Simulation summary

Calculations on rhombohedral SnCa$_{3}$Cl$_{8}$ (R$\bar{3}$m) with r²SCAN+rVV10 shifted to the HSE06 gap yield a real part of the refractive index at 589 nm with the electric field perpendicular to c of 1.88 and a refractive index for 589 nm light polarised parallel to the c-axis of 1.80.